First-principles data

| Formula | Theory | Remark | Result |
|---|---|---|---|
| P63/mmc Ti3Al(0001) on P63/mmc Pt2Si3(0001) | r2SCAN+rVV10 | - | separation work 3.54 J/m²; d_min (film–substrate) 2.38 Å; work function of Ti3Al minus that of Pt2Si3 -0.09 eV |
| largely disordered Al on amorphous HfO2 with 4.5 O/nm² between them | DFT-r2SCAN | a learned potential made the glass | Φ_m,vac (separated metal slab) 4.630 eV |
| NbFeSb (110)/Pb2O3 (10-1) | r2SCAN+rVV10 | - | separation work 3.54 J/m²; d_min (film–substrate) 1.85 Å; interfacial dipole -0.78 eV |
| ScPd3 (100)/MgB7 (010) | r2SCAN+rVV10 | this method failed a lab check: work of separation | separation work 2.99 J/m² |
| Ba3SiO5 (112)/MgSc2S4 (110) | r2SCAN+rVV10 with HSE06 band edges | - | VBM of Ba3SiO5 relative to MgSc2S4 0.02 eV; CBM of Ba3SiO5 relative to MgSc2S4 2.36 eV |
| GaAs (111)B/TeO2 (100) | r2SCAN+rVV10 with HSE06 band edges | - | VBM of GaAs relative to TeO2 2.51 eV; CBM of GaAs relative to TeO2 -0.31 eV |
| Ga0.25Al0.75P/AlP0.6875As0.3125 heterostructure on a (001) GaP substrate | HSE06+SOC | - | CBM of AlP0.6875As0.3125 relative to Ga0.25Al0.75P -0.126 eV; VBM of Ga0.25Al0.75P relative to AlP0.6875As0.3125 -0.138 eV; calculated band gap of Ga0.25Al0.75P 2.206 eV; calculated band gap of AlP0.6875As0.3125 1.942 eV |
| V3B2 (100)/AlP (110) | r2SCAN+rVV10 | this method failed a lab check: work of separation | separation work 3.37 J/m² |
| amorphous Si0.8Ba0.2O1.8 on 4H-SiC | r2SCAN with hybrid band edges | a learned potential made the glass | VBM of 4H-SiC relative to Si0.8Ba0.2O1.8 2.47 eV |
| crystalline V3TiN4–HfO2 interface | DFT-r2SCAN | a learned potential made the glass; this method failed its lab check | effective work function (EWF) 3.971 eV |
| Ta (110)/β-YF3-type YF3 (111) stack | r2SCAN+rVV10 with HSE06 band edges | - | electron Schottky barrier 3.48 eV |
| NdPt2 (111)/ZnSb2O6 (101) | r2SCAN+rVV10 | - | d_min (film–substrate) 2.15 Å; interfacial dipole -2.35 eV |